We ran HSE06 hybrid DFT on the Si(Zr)–Mg(Zr) complex in baddeleyite (zirconia) (charge -1, spin 1/2, about C1 symmetry, nucleus: Zr with 7 O at 2.04 to 2.30 Å, 2.15 Å from the atom with the most spin) (remark: this charge is never the stable one; the isotropic part lacks core polarization) and found that its b(⁹¹Zr) (axial hf coupling, A∥ = a + 2b) is -0.57 MHz.

We ran DD-PBE0 on HSE06 geometries on the Ta(Hf)–N(O) complex in HZO (HfZrO4) (space group Pc) (polar orthorhombic phase, Hf and Zr in alternate (001) planes, charge -1, spin 1/2, on the O site with 2 Hf and 2 Zr at a mean 2.19 Å, about C1 symmetry, nucleus: Zr with 7 O at 2.04 to 2.25 Å, 3.46 Å from the atom with the most spin) (remark: hardly checked against measurements for such a metal; the isotropic part lacks core polarization) and found that its b(⁹¹Zr) (axial hf coupling, A∥ = a + 2b) is 0.58 MHz.